Simulation summary

- Ruddlesden-Popper Ca3Ti2O7, (001) film at 0% biaxial strain, space group Cmc21, the ideal Ruddlesden-Popper cell's axes a ≤ b: PBEsol (remark: the same calculation in r2SCAN+rVV10 missed its lab check; the cell is polar, so this may be a frozen ferroelectric's response; r2SCAN+rVV10 missed a lab check of how strain shifts anatase's soft mode) fractional soft-mode contribution to ε_ion along a 0.60, relative weight of the soft mode in the phonon part of the permittivity (E ∥ b) 0.60
- rutile modification of TiO2, (111) thin film, 0% in-plane biaxial strain, P42/mnm structure, parent rutile axes a ≤ b: r2SCAN+rVV10 (remark: this method missed its lab check; r2SCAN+rVV10 missed a lab check of how strain shifts anatase's soft mode; undoped rutile TiO2 comes out much too soft) fractional soft-mode contribution to ε_ion along a 0.99, relative weight of the soft mode in the phonon part of the permittivity (E ∥ b) 0.99